{"compound": "Al2PSb", "space_group": "Pmc21", "method": "DFT (LDA)", "remark": "doubtful: it includes the strain energy of another functional's geometry", "formation energy per atom [eV/atom]": -0.33}